Calculated properties

## bare TiN(100) against amorphous SiO₂ terminated by 4.1 OH per nm², initial uptake of RuO4 after the inhibitor HCOOH (100 Pa; a full layer wherever it stays), gas-phase precursor at a pressure of 10 Pa
transition-state theory on rev-vdW-DF2//r2SCAN+rVV10 (no better than guessing on published processes) results
remark: this method missed its lab check on sticking probabilities; first steps on ideal surfaces, not a film's selectivity; one patch of a glass that a learned potential made; the slab has a lower form; this approach missed its lab check on selectivity; uptake on SiO2 is rough
log₁₀(r(TiN(100))/r(SiO₂)), T = 150 °C: 3.9
log₁₀(r(TiN(100))/r(SiO₂)), T = 250 °C: 3.1
log₁₀(r(TiN(100))/r(SiO₂)), T = 350 °C: 2.6